Computed values

rhombohedral K2HfTe3O12 (R-3m) was studied in r2SCAN, where its effective mass of electrons equals 0.43 m0.

Within r2SCAN+rVV10, monoclinic (NH3)2·H2O (P21/c) is found to have a N 2p electron count per atom (filled states) of 4.3, an occupied N 2p band center relative to the valence band maximum of -3.69 eV, a H 1s electron count per atom (filled states) of 0.4, an occupied H 1s band center relative to the valence band maximum of -5.56 eV, an O 2p electron count per atom (filled states) of 5.1 and an occupied O 2p band center relative to the valence band maximum of -2.79 eV.

Within r2SCAN+U, tetragonal CoNb2O6 (P42/mnm) is found to have an unsigned quadrupole coupling constant (QCC) of Nb of 20.1 MHz and a frequency of the uppermost Nb NQR line of 3.25 MHz.

tetragonal MgPd14Sn (P4/mmm) was studied in r2SCAN, where its second-order elastic constant C11 equals 251 GPa, its second-order elastic constant C12 equals 104 GPa, its second-order elastic constant C13 equals 157 GPa, its second-order elastic constant C33 equals 200 GPa, its second-order elastic constant C44 equals 74.3 GPa and its second-order elastic constant C66 equals 25.1 GPa.

Within r2SCAN, rhombohedral Ba2Pd2Cu15 (R-3m) is found to have an interband part of Im ε(ω) at a photon energy of 3 eV of 12 and an interband part of Im ε(ω) at a photon energy of 5 eV of 4.3.

cubic Fr3RhH6 (Fm-3m) was studied in r2SCAN, where its energy separation between the two highest valence bands equals 0.00 eV.

tetragonal Fr2CuBrCl6 (I4/mmm) was studied in r2SCAN+SOC, where its valence-band spin-splitting energy equals 0.00 meV, its VB spin-splitting coefficient α equals 0.00 eV Å, its magnitude of the conduction-band spin splitting equals 0.00 meV and its conduction-band spin-splitting constant α equals 0.00 eV Å.

Rb2CdZn2S4 (C2/m) was studied in r2SCAN+rVV10, where its mean Bader atomic volume of rubidium equals 26.7 Å³, its mean Bader atomic volume of cadmium equals 17.4 Å³, its mean Bader atomic volume of zinc equals 12.8 Å³ and its mean Bader atomic volume of sulfur equals 29.6 Å³.

orthorhombic La2NiCuCd4 (Amm2) was studied in r2SCAN, where its unscreened free-electron (Drude) plasma energy equals 3.06 eV, its lowest principal unscreened plasma frequency equals 1.83 eV, its lowest-energy plasmon equals 12.02 eV, its opaque-surface solar absorptance α_sol equals 41 %, its daylight transmittance of a 10 nm film equals 18 % and its spectral extent of optical hyperbolicity equals 0.00 eV.

Within r2SCAN+U+rVV10 shifted to the HSE06 gap, orthorhombic CrI2 is found to have a refractive index extrapolated to infinite wavelength of 2.16, a high-frequency dielectric constant ε_∞ of 4.69, a refractive index at 589 nm of 2.29, an optical anisotropy Δn in the long-wavelength limit of 0.145, a 589 nm birefringence of 0.142 and a threshold energy for direct absorption of 1 per micrometer of 2.61 eV.

Within r2SCAN+rVV10, orthorhombic ordered LiI0.75Br0.25 (Pmn21) is found to have a first-neighbor distance r(Li–Br) of 2.52 Å and a first-neighbor distance r(Li–I) of 2.74 Å.

LiHoF4 (I41/a) was studied in r2SCAN, where its energy separation between the two highest valence bands equals 0.00 eV.